Calculated properties

- trigonal TiHfS4 (space group P-3m1, No. 164), neutral titanium on the hafnium site, 24-atom cell, from the pure elements: SevenNet-0+D3(BJ) (machine-learned potential) defect formation energy 0.84 eV
- 211 MAX phase AlTi2C, neutral vacant titanium site, 32-atom cell, from the pure elements: DFT-PBEsol defect formation energy 5.88 eV
- monoclinic Ga3P2As (space group Cm, No. 8), neutral gallium on the arsenic site (site 1 of 2), 36-atom cell, from the pure elements: DFT-r2SCAN defect formation energy 2.57 eV
- monoclinic iron(III) tantalate (space group P21/c, No. 14), neutral vacant tantalum site, 36-atom cell, from the pure elements: DFT-PBE defect formation energy 10.86 eV